With DFT (PBEsol), we obtain for Ag$_{2}$ScNaCl$_{6}$ (space group R3, No. 146) (biaxial ε$_{∥}$ = +1.5%, (0001) plane) a static dielectric constant of 10.7.
Calculations on BiFrCl$_{6}$ (space group R$\bar{3}$, No. 148) with DFT (PBEsol) (remark: doubtful) yield a static dielectric constant of 7.2.
Calculations on ordered Mg$_{2}$Ta$_{0.5}$Nb$_{0.5}$N$_{3}$ (space group Cm, No. 8) (at a pressure of 5 GPa) with r2SCAN meta-GGA yield a static dielectric constant of 30.9.
Calculations on LiNbO3-type zinc metastannate (biaxial ε$_{∥}$ = +3%, (11$\bar{2}$0) plane) with DFT (PBEsol) (remark: doubtful) yield a static dielectric constant of 18.7.
Calculations on MgV2O6 (space group C2/m) (-3.6% uniaxial strain along [100]) with DFT (PBEsol) (remark: doubtful: a label or description may not fit the structure that was computed) yield a static dielectric constant of 12.3.
Calculations on ZnN$_{6}$ (space group C2, No. 5) (+2% axial strain in the [100] direction) with r2SCAN meta-GGA yield a static dielectric constant of 5.0.
Calculations on ordered Cs$_{0.5}$Na$_{0.5}$MgAs (space group P4mm, No. 99) with r2SCAN meta-GGA (remark: doubtful) yield a static dielectric constant of 11.9.
With DFT (PBEsol), we obtain for ordered MgTe$_{0.75}$S$_{0.25}$ (space group P$\bar{4}$3m, No. 215) a static dielectric constant of 7.9.
With DFT (PBEsol), we obtain for AgMgCsTe$_{2}$ (space group I$\bar{4}$m2, No. 119) a static dielectric constant of 10.7.
With DFT (PBEsol), we obtain for Al$_{2}$CuAsSe$_{2}$ (space group I$\bar{4}$m2, No. 119) (remark: doubtful) a static dielectric constant of 11.0.
With DFT (PBEsol), we obtain for ordered ZnS$_{0.25}$Se$_{0.5}$Te$_{0.25}$ (space group I$\bar{4}$2m, No. 121) (-3% axial strain in the [001] direction) (remark: doubtful) a static dielectric constant of 10.5.
With r2SCAN meta-GGA, we obtain for NaCdPO4 (space group I-4) (-3% biaxial strain in the (100) plane) a static dielectric constant of 5.8.